Calculated properties

At the r²SCAN level, the (10-11) surface of CaNi5 (P6/mmm) (ending in half a plane of Ni over Ni and CaNi2) shows a displacement of surface nickel atoms away from the middle of the slab of -0.11 angstrom. According to r²SCAN, a (20-1) slab of titanium sulfide (Ti₅S₈) (C2/m, no. 12) (top layer half a plane of Ti, then 4 S) has a displacement of surface titanium atoms away from the middle of the slab of -0.43 angstrom. According to r²SCAN, a (011) slab of yttrium vanadium oxide (Y₃VO₇) (C222₁, no. 20) (top layer O, then O, O and 3 O) has a displacement of surface oxygen atoms away from the middle of the slab of 0.06 angstrom. According to r²SCAN, the (001) surface of BaSrNb4O12 (P4/mmm) (ending in half a plane of SrO2 over Nb2O4) has a displacement of surface strontium atoms away from the middle of the slab of -0.11 angstrom and a displacement of surface oxygen atoms away from the middle of the slab of 0.07 angstrom. At the r²SCAN level, the antiferroelectric sodium cyanide (111) surface (top layer N, then Na) shows a displacement of surface nitrogen atoms away from the middle of the slab of -0.29 angstrom. According to r²SCAN, the (101) surface of NiPdGe (P4/nmm) (ending in Pd over Ni) has a displacement of surface palladium atoms away from the middle of the slab of -0.42 angstrom. At the r2SCAN+rVV10 level, the (110) surface of HgZn3Se4 (Pmn21) (ending in Se over Zn and Se) shows a displacement of surface selenium atoms away from the middle of the slab of 0.11 angstrom. At the r2SCAN+rVV10 level, the (010) surface of AgGaTeS (Cc) (ending in Ag over Te) shows a displacement of surface silver atoms away from the middle of the slab of -0.72 angstrom. According to r²SCAN, the diniobium carbide (010) surface (Pbcn, no. 60) (top layer Nb₂C, then Nb₂C) has a displacement of surface carbon atoms away from the middle of the slab of -0.15 angstrom and a displacement of surface niobium atoms away from the middle of the slab of -0.07 angstrom. According to r²SCAN, the NbP₂S₈ (001) surface (P-4n2, no. 118) (top layer S, then 2 S, P and S) has a displacement of surface sulfur atoms away from the middle of the slab of 0.10 angstrom. At the r2SCAN+rVV10 level, a (10-10) slab of thulium iron antimonide (Tm₆FeSb₂) (P-62m, no. 189) (top layer Tm, then Sb) shows a displacement of surface thulium atoms away from the middle of the slab of -0.19 angstrom. According to r²SCAN, the perovskite-type Rh₃ScB (111) surface (top layer half a plane of B, then ScRh₃) has a displacement of surface boron atoms away from the middle of the slab of -0.05 angstrom.